compound, case, theory, remark, ¹¹⁵In NMR quadrupolar coupling parameter C_Q [MHz]
a-InGaZnO4 at a low density of 5.24 g/cm³, "In atom (bonded to 5 O at 2.06 to 2.27 Å) (the lower in coupling of 2 such), melt-quench model no. 5, without defects", HSE06 on r2SCAN geometries, "such values missed their lab check, which had only other elements; a learned potential made the glass", 112